formula, system, theory, remark, result
an α-In2Se3-type monolayer of Ga2SeTe2 (Se-Ga-Te-Ga-Te from the bottom), "relaxed from a polar start, fourfold metal below and sixfold above", r²SCAN+rVV10, the polar form is unstable; another form is lower than the polar one, lattice parameter 3.976 Å
"PtSSe(Se-Pt-S)/SnS₂ on sliding AbC AbC → AbC BcA, PtSSe on top and its atoms listed from the bottom", "sites lettered from the bottom, anions in capitals, strained to a common lattice", optB86b-vdW, not checked against measurements, "lattice parameter 3.646 Å; change in the electrostatic potential jump, upper minus lower vacuum 81.2 mV; half the magnitude of the change in 2D out-of-plane polarization on switching 0.359 pC/m"
PtSSe (S-Pt-Se from the bottom) on PtS₂ bilayer sliding from AbC AcB to AbC BaC stacking, "sites lettered from the bottom, anions in capitals, strained to a common lattice", r²SCAN+rVV10, not checked against measurements, "lattice parameter 3.565 Å; ε_biax(PtS₂ layer) 1.06 %; biaxial strain in the PtSSe layer (S-Pt-Se from the bottom) -1.16 %; magnitude of the vacuum-level difference across a freestanding PtSSe layer on this lattice 0.736 V; change in the electrostatic potential jump, upper minus lower vacuum -194.5 mV; half the magnitude of the change in 2D out-of-plane polarization on switching 0.861 pC/m"
untwisted (0°) bilayer of CdCl₂ atop HfSe₂ under in-plane interlayer translation from AbC AbC to AbC BcA, "sites lettered from the bottom, anions in capitals, strained to a common lattice", DFT (LDA), not checked against measurements, "lattice parameter 3.698 Å; change in the electrostatic potential jump, upper minus lower vacuum -60.0 mV; half the magnitude of the change in 2D out-of-plane polarization on switching 0.266 pC/m; sliding barrier out of AbC AbC stacking 18.45 meV per unit cell; sliding barrier per unit area out of AbC AbC stacking 1.558 meV Å⁻²; sliding barrier out of AbC BcA stacking 6.40 meV per unit cell"